{"formula": "HfWTi₂O₈", "sg": "No. 65", "case": "(100) facet, 9.9 Å thick film", "xc": "PBEsol", "surface energy per unit area [J/m^2]": 1.10}
{"formula": "Fe₂PdNi₂", "sg": "No. 127", "case": "(100) facet, 6.7 Å thick film", "xc": "EAM (force field)", "surface energy per unit area [J/m^2]": 1.43}
{"formula": "TaNbMoCr", "sg": "No. 216", "case": "(110) facet, 6.6 Å thick film", "xc": "r2SCAN", "surface energy per unit area [J/m^2]": 2.59}
{"formula": "Ni6Zn2N", "sg": "Fm-3m", "case": "(111) surface, 16.6 Å film", "xc": "r2SCAN", "surface energy per unit area [J/m^2]": 1.88}
{"formula": "monazite-type SrSeO₄", "case": "(001) facet, 6.9 Å thick film", "xc": "MACE-MPA-0 (machine-learned potential)", "surface energy per unit area [J/m^2]": 0.38}
{"formula": "Cs₂S", "sg": "No. 62", "case": "(001) facet, 15.4 Å thick film", "xc": "PET-OMat-S (machine-learned potential)", "surface energy per unit area [J/m^2]": 0.13}
{"formula": "HfTi2AlN", "sg": "Cmcm", "case": "(110) surface, 6.0 Å film", "xc": "SevenNet-l3i5 (machine-learned potential)", "surface energy per unit area [J/m^2]": 1.51}
{"formula": "Pd2B", "sg": "Pnnm", "case": "(110) surface, 13.8 Å film", "xc": "r2SCAN", "surface energy per unit area [J/m^2]": 1.45}
{"formula": "PdTl2F6", "sg": "Fm-3m", "case": "(110) surface, 6.0 Å film", "xc": "PBEsol", "surface energy per unit area [J/m^2]": 0.11}
{"formula": "Au₂Ag₃", "sg": "No. 166", "case": "(101̄1) facet, 9.9 Å thick film", "xc": "r2SCAN", "surface energy per unit area [J/m^2]": 1.05}
{"formula": "La2AsSe", "sg": "P4/mmm", "case": "(110) surface, 6.1 Å film", "xc": "r2SCAN+SOC", "remark": "doubtful: it includes the strain energy of another functional's geometry", "surface energy per unit area [J/m^2]": 0.64}
{"formula": "Sc₃Te₄", "sg": "No. 12", "case": "(110) facet, 3.9 Å thick film", "xc": "MACE-MPA-0 (machine-learned potential)", "surface energy per unit area [J/m^2]": 0.41}